Calculated properties

crystal & symmetry & system & functional & remark & result \\
\hline
orthorhombic ZnSiN2 & Pna21 & +2% biaxial strain in the (010) plane & DFT (PBE) & without LO-TO splitting & ω$_{max}$(Γ) 880 1/cm \\
Ga5AlN6 & P3m1 & -1.2% biaxial strain in the (10-10) plane & DFT (PBE) & - & volume per atom 11.4 Å³ per atom \\
trigonal ScInAl$_{2}$N$_{4}$ & P3m1, trigonal & - & PET-MAD-S 1.6 (machine-learned potential) & - & elastic constant C$_{44}$ 65.64 GPa; Poisson's ratio (Voigt–Reuss–Hill average) 0.307; v$_{L}$ (polycrystal) 7.853 km/s; transverse wave speed c$_{T}$ in a polycrystalline solid 4.142 km/s; Debye temperature from elastic constants 591.9 K \\
GaAlPAs & P3m1 & - & GW (G0W0 from PBE) & - & calculated band gap 1.72 eV \\
rhombohedral NbMoAl$_{10}$ & R$\bar{3}$, rhombohedral & - & PET-OMat-S (machine-learned potential) & - & enthalpy of formation -0.23 eV atom⁻¹ \\
tetragonal HfZrGe$_{2}$O$_{8}$ & I$\bar{4}$, tetragonal & +2% isotropic strain within the (100) plane & DFT (PBE) & - & hole eff. mass (directional harmonic avg.) 1.358 m0; E$_{strain}$ 8.425 meV atom⁻¹; half-trace of the in-plane stress tensor (compression negative) 6.428 GPa \\
Ga6AlInP8 & Pm & - & HSE06@PBE & - & calculated band gap 2.11 eV \\
PbPSe$_{3}$ & - & two-dimensional crystal & DFT (PBEsol) & - & average nearest-neighbor distance 2.378 Å; vertical distance between the top and bottom atoms 3.499 Å; lattice parameter a 6.848 Å; d$_{avg}$ (Se site to first-shell neighbours) 2.210 Å \\
monoclinic InVN$_{2}$Cl$_{2}$ & Cm, monoclinic & -2% isotropic strain within the (100) plane & PBE+D3(BJ) & - & lattice parameter a 17.28 Å; lattice constant b 3.261 Å; c 3.889 Å; crystallographic density D$_{x}$ 4.010 g cm⁻³; average nearest-neighbor distance 2.057 Å; shortest N–neighbor distance in the first coordination shell 1.644 Å \\
trigonal InGa$_{3}$Se$_{2}$S$_{2}$ & P3m1, trigonal & - & PBE+D3(BJ) & - & volume per atom 24.2 Å³ per atom \\
monoclinic cadmium metastannate & C2/m, monoclinic & -3% isotropic strain within the (001) plane & r2SCAN meta-GGA & - & effective mass of electrons 0.20 m0 \\
tetragonal Y$_{2}$ScInN$_{4}$ & I$\bar{4}$m2, tetragonal & +4.5% isotropic strain within the (001) plane & DFT (PBE) & - & volume per atom 14.4 Å³ per atom \\
monoclinic In$_{4}$PO$_{4}$I & C2/m, monoclinic & uniaxial [100] strain of +1% & DFT (PBEsol) & - & volume per atom 18.9 Å³ per atom \\
monoclinic ordered Ge$_{0.75}$Si$_{0.25}$ & Cm, monoclinic & - & PW91 & doubtful: it includes the strain energy of another functional's geometry & enthalpy of formation 0.02 eV atom⁻¹ \\
trigonal Hg$_{2}$Zn$_{2}$S$_{3}$Se & P3m1, trigonal & - & Stillinger-Weber (force field) & - & volume per atom 23.0 Å³ per atom \\
tetragonal CsPbClBr$_{2}$ & P4/mmm, tetragonal & at 2 gigapascals & PET-OMAD-S (machine-learned potential) & - & volume per atom 35.9 Å³ per atom \\